{"compound": "rubidium uranium plutonium sulfide Rb2UPuS4", "space_group": "P2/m, monoclinic", "method": "DFT-HSE06", "calculated electronic band gap [eV]": 0.6}
{"compound": "Mg3(PO4)2·8H2O", "space_group": "C2/m", "method": "DFT-HSE06", "calculated electronic band gap [eV]": 7.1}
{"compound": "LiCo2TeO6", "space_group": "P1, triclinic", "method": "DFT-HSE06", "calculated electronic band gap [eV]": 1.8}
{"compound": "RaVSe3", "space_group": "Cmc21", "method": "DFT-HSE06", "calculated electronic band gap [eV]": 0.3}
{"compound": "C9H10Br2O", "space_group": "P-1, triclinic", "method": "DFT-HSE06", "calculated electronic band gap [eV]": 4.0}
{"compound": "C30H10Eu4O26", "space_group": "P-1, triclinic", "method": "DFT-HSE06", "calculated electronic band gap [eV]": 2.2}
{"compound": "BaZn3(BO3)2F2", "space_group": "P-3, trigonal", "method": "DFT-HSE06", "calculated electronic band gap [eV]": 5.7}
{"compound": "copper iron iodide Cu2FeI4", "space_group": "I-42m, tetragonal", "method": "DFT-HSE06", "calculated electronic band gap [eV]": 2.5}
{"compound": "radium gadolinium fluoride RaGd2F8", "space_group": "C2/m, monoclinic", "method": "DFT-HSE06", "calculated electronic band gap [eV]": 9.0}
{"compound": "GeMoO4", "space_group": "I41md, tetragonal", "method": "GW (G0W0 from HSE06)", "calculated electronic band gap [eV]": 0.9}
{"compound": "yttrium cobalt boride Y5Co2B6", "space_group": "R-3m, rhombohedral", "method": "DFT-r2SCAN", "calculated electronic band gap [eV]": 0.0}
{"compound": "Ba6RhAs2Br3", "space_group": "C2/m, monoclinic", "method": "DFT-HSE06", "calculated electronic band gap [eV]": 2.0}